First-principles data

Compound & Space group & Method & Remark & Result & experimental value \\
\hline
PtSTe on ZrSe2 & - & r2SCAN+rVV10 & unreliable, as it has next to no gap & adhesion energy 15.1 meV Å⁻²; vertical distance between the layers 3.58 Å; interlayer dipole step -0.283 eV & - \\
NaInSe$_{2}$(01$\bar{1}$2) (R$\bar{3}$m) deposited on Cu$_{2}$ZnSnS$_{4}$(001) (I$\bar{4}$) & - & r2SCAN+rVV10 with HSE06 band edges & - & valence band step from Cu$_{2}$ZnSnS$_{4}$ to NaInSe$_{2}$ -1.29 eV; conduction band step from Cu$_{2}$ZnSnS$_{4}$ to NaInSe$_{2}$ -0.842 eV & - \\
film of V$_{2}$C(010) (Pbcn) on GaN(110) (F$\bar{4}$3m) & - & r2SCAN+rVV10 with HSE06 band edges & this method failed a lab check: a barrier's change between two metals on one substrate & n-type SBH 0.628 eV; p-type SBH 2.38 eV & - \\
Na/ZnTe(001) interface & - & DFT (r2SCAN) & - & γ$_{int}$ -2.25 J m-2 & - \\
Si0.96875Sn0.03125/Si0.40625Ge0.59375 on Si(001) & - & HSE06 + SOC & - & conduction band step from Si$_{0.96875}$Sn$_{0.03125}$ to Si$_{0.40625}$Ge$_{0.59375}$ 0.223 eV; valence band step from Si$_{0.40625}$Ge$_{0.59375}$ to Si$_{0.96875}$Sn$_{0.03125}$ -0.480 eV; calculated E$_{g}$(Si$_{0.96875}$Sn$_{0.03125}$) 0.971 eV; calculated E$_{g}$(Si$_{0.40625}$Ge$_{0.59375}$) 0.713 eV & - \\
CuMnAs(100) (P4/nmm)/Ag$_{3}$AsS$_{4}$(010) (Pmn2$_{1}$) junction & - & r2SCAN+rVV10 & this method failed a lab check: work of separation & interface separation energy 1.75 J m-2 & - \\
Cm AlGa3N4(010) [wurtzite (11-20)] on I-4 Cu2ZnSnS4(100) & - & r2SCAN+rVV10 & - & interface separation energy 0.946 J m-2; shortest interatomic distance across the interface 1.80 Å; dipole potential step across the interface -0.678 eV & - \\
Ti$_{2}$AlC(0001) (P6$_{3}$/mmc)/MoO$_{2}$(101) (P4$_{2}$/mnm) junction & - & r2SCAN+rVV10 & - & interface separation energy 4.14 J m-2; shortest interatomic distance across the interface 1.93 Å & - \\
PbTiO3/PbHfO3 on NdScO3(001) & - & a dielectric-dependent hybrid + SOC & - & valence band step from PbHfO$_{3}$ to PbTiO$_{3}$ 0.264 eV; calculated E$_{g}$(PbTiO$_{3}$) 2.33 eV; calculated E$_{g}$(PbHfO$_{3}$) 3.10 eV & - \\
interface of β-In$_{0.5}$Al$_{1.5}$O$_{3}$ with β-Ga$_{1.25}$Al$_{0.75}$O$_{3}$, pseudomorphic on β-Ga$_{2}$O$_{3}$(001) & - & a dielectric-dependent hybrid + SOC & - & conduction band step from β-In0.5Al1.5O3 to β-Ga1.25Al0.75O3 -0.197 eV; calculated E$_{g}$(β-In0.5Al1.5O3) 6.11 eV; calculated E$_{g}$(β-Ga1.25Al0.75O3) 5.71 eV & - \\
Sm$_{2}$O$_{2}$S(0001) (P$\bar{3}$m1)/ZrSiO$_{4}$(100) (I4$_{1}$/amd) junction & - & r2SCAN+rVV10 & - & interface separation energy 1.52 J m-2; shortest interatomic distance across the interface 1.99 Å; dipole potential step across the interface -1.19 eV & - \\
MgH$_{2}$(110) (P4$_{2}$/mnm) deposited on InP(110) (F$\bar{4}$3m) & - & r2SCAN+rVV10 with HSE06 band edges & - & valence band step from InP to MgH$_{2}$ -2.26 eV; conduction band step from InP to MgH$_{2}$ 1.24 eV & - \\
Fm-3m Ag(110) on I-42d CuInSe2(110) & - & r2SCAN+rVV10 with HSE06 band edges & this method failed a lab check: a barrier's change between two metals on one substrate & n-type SBH 0.0260 eV; p-type SBH 0.716 eV & - \\
Li$_{3}$NbO$_{4}$(110) (I$\bar{4}$3m)/Cu$_{2}$O(110) (Pn$\bar{3}$m) junction & - & r2SCAN+rVV10 & - & interface separation energy 1.12 J m-2; shortest interatomic distance across the interface 1.82 Å; dipole potential step across the interface -1.00 eV & - \\
MgBe$_{2}$N$_{2}$(10$\bar{1}$1) (P$\bar{3}$m1) deposited on CuBSe$_{2}$(110) (I$\bar{4}$2d) & - & r2SCAN+rVV10 with HSE06 band edges & - & valence band step from CuBSe$_{2}$ to MgBe$_{2}$N$_{2}$ 0.365 eV; conduction band step from CuBSe$_{2}$ to MgBe$_{2}$N$_{2}$ 3.45 eV & - \\
film of AlTi$_{4}$N$_{3}$(0001) (P6$_{3}$/mmc) on InP(110) (F$\bar{4}$3m) & - & r2SCAN+rVV10 with HSE06 band edges & this method failed a lab check: a barrier's change between two metals on one substrate & n-type SBH 0.0739 eV; p-type SBH 1.31 eV & - \\
Fd-3m ZnAl2S4(110) on Fd-3m Ge(110) & - & r2SCAN+rVV10 & - & interface separation energy 1.20 J m-2; shortest interatomic distance across the interface 2.29 Å; dipole potential step across the interface 1.41 eV & - \\
SnO$_{2}$(100) (P4$_{2}$/mnm) deposited on KYS$_{2}$(10$\bar{1}$1) (R$\bar{3}$m) & - & r2SCAN+rVV10 with HSE06 band edges & - & valence band step from KYS$_{2}$ to SnO$_{2}$ -2.37 eV; conduction band step from KYS$_{2}$ to SnO$_{2}$ -2.77 eV & - \\
Fm-3m YSe(100) on F-43m AlAs(100) & - & r2SCAN+rVV10 with HSE06 band edges & this method failed a lab check: a barrier's change between two metals on one substrate & n-type SBH 0.528 eV; p-type SBH 1.45 eV & - \\
HfO$_{2}$(100) (P4$_{2}$/nmc) deposited on Si(100) (Fd$\bar{3}$m), fit 2 & - & r2SCAN+rVV10 with HSE06 band edges & - & valence band step from Si to HfO$_{2}$ -4.61 eV; conduction band step from Si to HfO$_{2}$ 0.580 eV & the interface of Si with HfO2: valence band offset 2.5 eV (Si's edge is the higher, film, internal photoemission), conduction band offset 2 eV (in size, film, internal photoemission) \\
SrNi$_{4}$Sn$_{2}$ & I4/mcm & DFT (r2SCAN) & - & volume per atom 16.9 Å3/atom & - \\
monolayer phosphorene/CoSi$_{2}$(110) & - & r2SCAN+rVV10 with HSE06 band edges & the sheet didn't stay whole; this method failed a lab check: a barrier's change between two contacts, against spectra & n-type SBH 0.609 eV; p-type SBH 0.908 eV & - \\
Immm Ti3B4(001) on F-43m YNiBi(110) & - & r2SCAN+rVV10 & - & shortest interatomic distance across the interface 2.17 Å; dipole potential step across the interface 0.208 eV & - \\
MoP(10$\bar{1}$0) (P$\bar{6}$m2)/ZnGa$_{2}$S$_{4}$(100) (I$\bar{4}$) junction & - & r2SCAN+rVV10 & - & shortest interatomic distance across the interface 2.07 Å; dipole potential step across the interface -0.368 eV & - \\